First-principles data

When a single Ag adatom at a close-packed step of Cu(100) is calculated with RPBE (remark: the same calculation in r2SCAN+rVV10 missed its lab check on metal adatoms), the adsorption energy at the step's foot, from the free atom (negative if bound) is -2.156 eV. When a single Cu adatom at a close-packed step of Rh(100) is calculated with RPBE (remark: the same calculation in r2SCAN+rVV10 missed its lab check on metal adatoms), the adsorption energy at the step's foot, from the free atom (negative if bound) is -3.259 eV. When a single Ir adatom at a close-packed step of Mo(110) is calculated with RPBE (remark: the same calculation in r2SCAN+rVV10 missed its lab check on metal adatoms), the adsorption energy at the step's foot, from the free atom (negative if bound) is -6.894 eV. We ran RPBE on a single Ru adatom at a B step (with a triangular microfacet) of fcc Co(111) (remark: the same calculation in r2SCAN+rVV10 missed its lab check on metal adatoms) and found that its adsorption energy at the step's foot, from the free atom (negative if bound) is -4.896 eV.